At the r²SCAN level, SrPd<sub>2</sub>GeSb (P4/nmm) shows a width of hyperbolic range of 0.00 eV and a mean interband ε2 from 800 to 2500 nm of 30.
At the r²SCAN level, Ni2B (Pnma) shows a width of hyperbolic range of 0.00 eV and a mean interband ε2 from 800 to 2500 nm of 39.